{"formula": "ilmenite-type NaNbO₃", "sg": "R3̄", "case": "neutral vacant Nb site, 40-atom supercell", "xc": "GGA-PBEsol", "net spin moment of the cell [μB]": 5, "largest spin moment on one atom [μB]": 0.808}
{"formula": "W₃Ge₂Si₄", "sg": "C2/m", "case": "(100) facet, thickness t = 11.8 Å", "xc": "GGA-PBE", "density of states within about 0.2 eV of the Fermi level [states/eV per atom]": 0.395}
{"formula": "Al₄TeSeS₂", "case": "neutral vacant S site (site 2 of 2) in a sheet, 32-atom supercell, referenced to the pure elements", "xc": "r²SCAN", "formation energy [eV]": 3.5}
{"formula": "Ta₄BC", "sg": "P4/mcc", "case": "Mo at the Ta position, 1-in-16 replacement", "xc": "GGA-PBEsol", "remark": "doubtful: the cells may differ in a second way, such as a distortion that only some of them made, so their differences needn't come from the stated change", "density of states within about 0.4 eV of the Fermi level [states/eV per atom]": 0.431}
{"formula": "InLiO", "sg": "P4/mmm", "case": "neutral In-on-Li antisite, 24-atom cell, from the pure elements", "xc": "rev-vdW-DF2", "remark": "doubtful: it includes the strain energy of another functional's geometry", "formation energy [eV]": 2.1}
{"formula": "Cd₂HgZn₂S₅", "sg": "R3m", "case": "Cu at the Zn position (site 2 of 2), 1-in-8 replacement", "xc": "MACE-MPA-0 (machine-learned potential)", "substitution energy [eV]": 1.3}
{"formula": "bridgmanite (MgSiO₃)", "sg": "Pnma", "case": "(001) facet, thickness t = 9.5 Å", "xc": "GGA-PBEsol", "theoretical smallest direct gap [eV]": 3.599, "measured": "bulk MgSiO3 (enstatite, Pbca): band gap 8.8 eV (300 K, normal-incidence specular reflectance)"}
{"formula": "CsCl-type LuAu", "xc": "PW91", "density of states within about 0.4 eV of the Fermi level [states/eV per atom]": 0.529}
{"formula": "BN", "sg": "Fmm2", "case": "two-dimensional structure, 3L", "xc": "rev-vdW-DF2", "electron affinity [eV]": 2.1, "measured": "BN (cubic, F-43m): electron affinity -0.3 eV"}
{"formula": "CoWP", "sg": "Pnma", "case": "(010) surface, 5.6 Å film", "xc": "rev-vdW-DF2", "remark": "doubtful: it includes the strain energy of another functional's geometry", "surface energy [J/m2]": 2.8}
{"formula": "Al₄N₃P", "sg": "P3m1", "case": "C at the N position (site 3 of 3), doped with 8.33% carbon", "xc": "GGA-PBEsol", "density of states within about 0.4 eV of the Fermi level [states/eV per atom]": 0.051}
{"formula": "Al₂InGa₃As₆", "sg": "P31m", "xc": "GGA-PBEsol", "volume [Å³/atom]": 24}
{"formula": "H4MgZnO4", "sg": "C2/m", "xc": "PBE+D4", "electron effective mass [m_e]": 0.38}
{"formula": "GaAl₂InO₆", "sg": "Pm", "xc": "MACE-MPA-0 (machine-learned potential)", "volume [Å³/atom]": 11}
{"formula": "La2C2IBr", "sg": "Cm", "case": "sheet, 1 layer", "xc": "PBE+D3(BJ)", "theoretical band gap [eV]": 0.0}
{"formula": "ordered GeTe₀.₅Se₀.₅", "sg": "R3m", "case": "I at the Te position (site 2 of 2), 1-in-8 replacement", "xc": "RPBE", "theoretical widest gap near the Fermi level [eV]": 0.347, "theoretical gap between filled and empty levels [eV]": 0.000}